We ran HSE on a Si vacancy with added 3 H near the interface of SiO2 on the polar faces of 4H-SiC (0.7 Å into the 4H-SiC from interface 1, the Si face, (0001), of 4H-SiC against SiO2) (remark: one site in one model; this method missed its lab check) and found that its isotropic C-13 hyperfine coupling of the atom with the most spin at charge state 0 is 93.5 MHz.